Calculated properties

mBJ gives O6 Pb1 Sr1 Ti2 (Pmm2) (P = 16 GPa) (remark: doubtful) a hole effective mass mh* harmonically averaged over directions of 0.943 mₑ.
optB88-vdW predicts that Sr3ZrTi2O9 (P-3m1) has a hole effective mass mh* harmonically averaged over directions of 1.204 mₑ.
DFT (PBEsol) predicts that AlBN2 (P3m1) (-1% uniaxial strain along [11-20]) has a hole effective mass mh* harmonically averaged over directions of 0.836 mₑ, an E(ε) − E(0) of 1.047 meV atom⁻¹ and a longitudinal stress in uniaxial tension (+) or compression (−) of -3.612 GPa.
PBE+D3(BJ) predicts that Ge1 O16 Si6 Sn1 (C2) (under biaxial strain of +2% in the (010) plane) (remark: doubtful) has a hole effective mass mh* harmonically averaged over directions of 2.886 mₑ.
DFT (PBE) predicts that Al2 Ga2 O8 Si1 (C2/m) has a hole effective mass mh* harmonically averaged over directions of 3.986 mₑ.
GFN1-xTB (tight binding) predicts that Ge1 Si13 (R3m) has a hole effective mass mh* harmonically averaged over directions of 0.295 mₑ, a Hill-averaged shear modulus GH of 45.82 GPa, an E_VRH of 116.2 GPa, an elastic stiffness constant C11 of 151.4 GPa and an elastic stiffness constant C12 of 53.12 GPa.
r2SCAN+D3(BJ) gives Cl1 P1 Si1 (P1) (uniaxial strain ε = +1.6% along [001]) a hole effective mass mh* harmonically averaged over directions of 0.413 mₑ, an E(ε) − E(0) of 1.569 meV atom⁻¹ and a longitudinal stress in uniaxial tension (+) or compression (−) of 1.372 GPa.
r2SCAN meta-GGA gives Hf1 O6 Sr2 Ti1 (Amm2) (remark: doubtful) a hole effective mass mh* harmonically averaged over directions of 1.403 mₑ.
DFT (PBE) gives O2 Se1 Y2 (P-3m1) a hole effective mass mh* harmonically averaged over directions of 0.658 mₑ.
vdW-DF2 gives ordered Ge1.5Sn1.5N4 (R3) (remark: doubtful) a hole effective mass mh* harmonically averaged over directions of 1.931 mₑ.
DFT (PBEsol) gives MgTi2P2O10 (P21/c) a hole effective mass mh* harmonically averaged over directions of 2.721 mₑ.
DFT (PBEsol) predicts that Mn1 O4 Sr2 (I4/mmm) (remark: doubtful) has a hole effective mass mh* harmonically averaged over directions of 1.917 mₑ.
PBE+U gives O9 Pb3 Ti2 Zr1 (Pm) (remark: doubtful) a hole effective mass mh* harmonically averaged over directions of 0.600 mₑ.
PBE+D3(BJ) predicts that β-NaS (under biaxial strain of +1% in the (0001) plane) (remark: doubtful) has a hole effective mass mh* harmonically averaged over directions of 0.940 mₑ.
PBE+D3 gives Al1 Cd1 In1 O4 (R3m) (uniaxial strain ε = -2% along [0001]) (remark: doubtful: the differences between the cells may be largely numerical noise or rounding) a hole effective mass mh* harmonically averaged over directions of 3.594 mₑ.
DFT (PBEsol) predicts that Hf1 O4 Si1 (F-43m) (remark: doubtful) has a hole effective mass mh* harmonically averaged over directions of 1.950 mₑ.